Calculated properties

Formula  Symmetry  System  Theory  Remark  net magnetic moment of the simulation cell (spin only) [Bohr magnetons]  Largest local spin magnetic moment μ_spin [Bohr magnetons]
Sr3HfTi2O9 (strontium hafnium titanium oxide)  Cmmm, No. 65  gallium-on-titanium substitution, 1 in 4  r²SCAN  -  0.986  0.079
SnGeSe4  I-4, No. 82  indium-on-tin substitution, under +1.5% of biaxial strain in the (001) plane, 1 in 5  PBEsol  doubtful: the moment doesn't fit the electron count, so bands are partly filled on this k-mesh  0.858  0.069
beta-Si3N4  -  carbon-on-nitrogen substitution (site 1 of 2), 1 in 24  PBEsol  -  1  0.370
CrF3  R-3c  Zn substituting for Cr, 12.5% Zn  optB88-vdW  -  20  2.709
3C-GeC  -  neutral lithium at an interstitial site, 32-atom cell  mBJ  doubtful: the moment doesn't fit the electron count, so bands are partly filled on this k-mesh  0.778  0.018
Ca3PbF8 (calcium lead fluoride)  Cmmm, No. 65  oxygen-on-fluorine substitution (next to 3 Ca, 6 F and 1 Pb), 1 in 16  PBE  -  1  0.484
In2Sc2Cd2O7N  Pm  middle pair  r²SCAN  -  2  0.608
MgCdZnO3 (magnesium cadmium zinc oxide)  P3m1, No. 156  neutral vacancy on the cadmium sublattice, 24-atom cell  PBE  -  2  0.226